[rev-vdW-DF2] reaction SiH3CH3* → CH3* + SiH3* on Si-terminated C54-TiSi2(111) precovered with 10.3 CH3 per nm², slab area 1.36 × 10⁻¹⁴ cm² per cell (remark: the layer has a lower arrangement that the search missed; the surface itself rearranges; counts from the reactant's rearranged layer; may include a further rebuilding of the surface; the barrier may be too low, as DFT didn't follow the whole path): C-Si separation at the saddle point for the dissociating bond = 2.53 Å, magnitude of the imaginary vibrational wavenumber at the saddle point, slab kept rigid = 440 1/cm, net Bader charge of the adsorbate at the transition state = -0.29 e, ZPVE correction to the forward barrier height = -0.09 eV
[HSE06 on r2SCAN geometries] amorphous In-Ga-Zn oxide (In:Ga:Zn = 2:1:3), Ga atom (bonded to 4 O; 2.98 Å from the defect) at interstitial H (charge -1; as H on metal; nearest metals Zn at 1.7 Å, Ga at 1.8 Å, In at 2.6 Å, Ga at 3.0 Å and Zn at 3.0 Å) (remark: such values missed their lab check; a learned potential made the glass; usually not the lowest form at this charge): ⁷¹Ga quadrupole coupling C_Q (eQV_zz/h) = 14.3 MHz
[rev-vdW-DF2//r2SCAN+rVV10] amorphous SiO2 with 4.1 OH per nm², reaction O-H* + O-Sn(iPr)(NMe2)2* → (O)2Sn(iPr)(NMe2)* + HNMe2 (later ligand exchange; following O-H* + Sn(iPr)(NMe2)3 → O-Sn(iPr)(NMe2)2* + HNMe2; the grafted Sn is bonded to one O of the surface), 1.45 nm² cell (remark: not checked against measurements; may be largely strain; one patch of a glass that a learned potential made): ΔE_rxn (to separated products) = 0.58 eV, ΔE_r to the adsorbed state, before desorption = -0.16 eV, volatile by-product desorption energy = 0.74 eV
[rev-vdW-DF2] HCOOH on EtCp-precovered Ir(211) (1.6 EtCp/nm²), slab area 1.82 × 10⁻¹⁴ cm² per cell: net charge of the adsorbed species by Bader analysis = -0.03 e, ΔΦ (after minus before adsorption) = -0.22 eV, largest harmonic frequency of the adsorbed species = 3011 1/cm
[HSE06] m-hafnium oxide, Zr-Ta pair (Zr_Hf–Ta_Hf), charge 0, spin 1/2, about C1 symmetry, nucleus: O with 1 Ta at 2.15 Å, 1 Zr at 2.18 Å and 2 Hf at 2.21 to 2.27 Å, 2.15 Å from the atom with the most spin: isotropic hyperfine interaction with the oxygen-17 nucleus = 1.53 MHz, ¹⁷O anisotropic hfi parameter (A∥ − a)/2 = -4.45 MHz, ¹⁷O nuclear quadrupole coupling e²Qq/h = -1.20 MHz, quadrupole asymmetry parameter = 0.32, atomic spin population (Voronoi partitioning) = 0.045 electrons, atomic p spin population ρ_p (PAW sphere) = 0.010 electrons
[RPBE] Ag at the Σ9 (221)[1-10] symmetric tilt grain boundary in fcc Rh, one solute atom per 0.87 nm² (remark: the same calculation in r2SCAN missed its lab check): ΔE_seg for the most stable segregation site, bulk Rh substitutional reference (negative = attractive) = -0.32 eV
[HSE06] ordered Hf0.5Zr0.5O2 in Pc, W-Al pair (W_Hf–Al_Hf), polar orthorhombic phase, Hf and Zr in alternate (001) planes, charge -1, spin 1, about C1 symmetry, nucleus: Hf with 7 O at 2.05 to 2.26 Å, 3.54 Å from the atom with the most spin: atomic spin population (Voronoi partitioning) = 0.003 electrons, d-orbital spin population in the atom's PAW sphere = 0.002 electrons
[ωB97M-V/SMD//B3LYP-D4] breaking of the Si-O bond in a cluster model of SiO2, Si(OH)F2-OSi(OH)3, on reaction with H2F3⁻ in the aqueous phase, explicit solvation by 3 further H2O, 1 mol dm⁻³ etchant, by an associative mechanism (remark: this method missed its lab check): gas-phase electronic contribution to ΔG‡ at 25 °C = 40.8 kJ mol⁻¹, implicit-solvent correction to the activation free energy at 25 °C = -22.3 kJ mol⁻¹, zero-point component ΔE_ZPE of the Gibbs activation energy at 25 °C = 1.4 kJ mol⁻¹, thermal enthalpy part of the Gibbs energy barrier at 25 °C = -5.3 kJ mol⁻¹, contribution of the entropy of activation to ΔG‡ at 25 °C (−TΔS‡) = 13.2 kJ mol⁻¹
[HSE06] β-gallium oxide in C2/m, Ca-Be pair (Ca_Ga–Be_Ga), ground-state configuration in each charge state (remark: not checked against measurements): relaxation volume of the defect with charge 0 = 7.6 Å^3, formation energy sensitivity to equibiaxial tensile strain in the (001) plane for the defect with charge 0, ∂E_form/∂ε = -175 meV/%, formation energy change per unit tensile strain under [100] uniaxial stress, defect charge 0 = -77 meV/%
[LC-ωPBE] an As dangling bond (backed by three Ga) near the interface of HfO2 on GaAs(110), 1.2 Å into the GaAs from interface 2, the lower (110) face of GaAs against HfO2, total charge 0, reaction: As• + NH3 → As-NH2 + H (remark: one path at one site in one model; the released atom ends up bonded, not free; not checked against measurements): ΔE‡ (forward) = 2.60 eV, reverse barrier = 0.29 eV, reaction energy, ΔE = 2.30 eV
[ωB97M-V/SMD//B3LYP-D4] acid hydrolysis of the Si–O bond in the SiO2 cluster model SiF3-OSiH3 by aqueous H3O⁺, 1 M etchant, no further explicit water, associative path (remark: this method missed its lab check; a structure keeps a stray imaginary mode; with so few waters the separated reactants lie too high, so the etchant seems too reactive): ΔG(separated reactants → reactant complex) at 25 °C = 30.2 kJ mol⁻¹
[HSE06 + transition-state theory with a kT/h prefactor] intact O site in the near-interface region of Si4O5N2 on Si(001), 0.6 Å into the Si from interface 2, total charge +1, reaction: H in a bond of the channel → H on the interface's O (remark: one path at one site in one model; an end point may not be fully relaxed; more than one step, with one saddle converged; the reactants have a lower arrangement; not checked against measurements): order of magnitude, log10(k/s⁻¹), of the forward rate with zero-point vibrational energy correction at 125 °C = -6.6, order of magnitude, log10(k/s⁻¹), of the forward rate with zero-point vibrational energy correction at 400 °C = 1.6
[rev-vdW-DF2] adsorbed CH3CH2OH on Ru(0001) with preadsorbed PF3 at 2.9 per nm², slab area 1.02 × 10⁻¹⁴ cm² per cell: closest O(ads)–Ru(surf) contact = 2.25 Å, r_max(C–H), adsorbate-internal bonds = 1.11 Å, C-C bond length of the adsorbed species = 1.51 Å, C–O bond length in the adsorbate = 1.47 Å, O–H bond length in the adsorbate = 0.98 Å
[HSE06//r2SCAN+rVV10] diamond(111), with one H on each top C atom, after replacing 18.3 H per nm² by Cl, removal of one surface atom as CCl(g), 0.88 nm² cell (remark: not checked against measurements; a rebuilt layer, which a real surface needn't reach; an upper bound): lowest removal energy found among the sites, with any ligands supplied by the surface = 10.75 eV
[r2SCAN on r2SCAN+rVV10 geometries] bare (10-10) β-Si3N4, surface N atom (bonded to 4 Si; 1.9 Å below the adsorbate-free surface's top heavy atom) beside intact adsorbed acetic acid, surface coverage 0.76 nm⁻² (remark: at best metastable, as a reacted form is lower; a bond of the surface opens): ground-state partial charge on N from Bader analysis = -2.29 e, Bader atomic charge q(N) in the core-hole final state, hole charge counted = -1.75 e
[LAK on r2SCAN geometries] amorphous InGaZnO_x (In/Ga/Zn molar ratio 2/1/1), O atom (bonded to 1 Ga and 3 Zn; 2.64 Å from the defect) at an O vacancy with one H 2.1 Å away (charge -1; as H on metal; the missing O was bonded to 2 Ga and 1 Zn; the metals nearest to the vacant site are Ga at 1.6 Å, Zn at 1.9 Å, Ga at 1.9 Å, Ga at 2.7 Å and Zn at 3.4 Å) (remark: such values missed their lab check; a learned potential made the glass; it may ionize in a larger cell; metals trap two of the electrons, and in HSE06 such forms are almost never as stable as charge +1): C_Q (e²qQ/h) of ¹⁷O = -2.40 MHz